rhombohedral TaCo₃ (R-3m) | LDA (remark: doubtful: it includes the strain energy of another functional's geometry) | formation energy per atom: -0.3 eV per atom
MoMnFeAl (F-43m) | r²SCAN | lowest ω_opt(Γ) (< 0 if imaginary): 196.8 cm⁻¹
triclinic C₄H₄GaI₃N₂ (P-1), -0.8% (001) biaxial strain | HSE06+D3(BJ) (remark: doubtful) | hole eff. mass (directional harmonic avg.): 2.089 m₀
VCoGe (F-43m) | r²SCAN | hole eff. mass (directional harmonic avg.): 1.389 m₀ | arithmetic mean of the Voigt and Reuss shear moduli: 100.0 GPa | polycrystalline Young's modulus (Hill): 255.9 GPa | energy relative to the P4/nmm phase: -387.3 meV per atom | ν (Hill average): 0.279
monoclinic PbH₄ (C2/c) | optB88-vdW | V/N: 16 Å³/atom
W2Mo2SSe7 (P3m1), +1.5% biaxial strain in the (0001) plane | GLLB-SC | hole eff. mass (directional harmonic avg.): 1.093 m₀
monoclinic CuNbS₃ (C2/m) | GGA-PBEsol | V/N: 20 Å³/atom
trigonal Cd₅ZnSTe₅ (P3m1) | GGA-PBEsol | electron effective mass m*: 0.06 m₀
rhombohedral K₂PdBr₆ (R-3) | HSE06+D3(BJ) | calculated minimum direct band gap: 1.461 eV
rhombohedral SbAl₂B₂As₅ (R3m) | PET-OMat-S (machine-learned potential) | c11: 100.4 GPa | c12: 37.08 GPa | c13: 33.86 GPa | c33: 141.0 GPa | c44: -105.0 GPa
1T-PtSe2 (P-3m1), -0.5% uniaxial strain along [11-20] | r2SCAN+D3(BJ) | density of states N(E) averaged over approximately EF ± 0.2 eV: 0.144 states/eV per atom | energy difference ΔE with respect to the unstrained lattice: 0.176 meV per atom | uniaxial stress (+ tensile, − compressive): -0.628 GPa | avg. Fermi velocity vF: 3.396 10⁵ m/s
VSTe (P2/m) | r2SCAN+SOC | density of states N(E) averaged over approximately EF ± 0.2 eV: 0.412 states/eV per atom | largest local spin magnetic moment μ_spin: 1.498 Bohr magnetons | maximum on-site orbital magnetic moment (absolute value): 0.010 Bohr magnetons
Fe2Ga (P-3m1) | LDA | formation energy per atom: -0.1 eV per atom
rhombohedral Ba₂SbTaO₆ (R-3), 6 GPa | PET-OMAD-S (machine-learned potential) (remark: without LO-TO splitting) | top zone-centre optical mode: 770 cm⁻¹
trigonal Rb₂PtC₆N₆ (P-31m), cell parameters taken from K₂PtC₆N₆ | evGW@r2SCAN | calculated band gap: 10.4 eV
orthorhombic Cl (Pbca), 8 GPa | HSE06+D3 | calculated minimum direct band gap: 3.397 eV | hole eff. mass (directional harmonic avg.): 1.698 m₀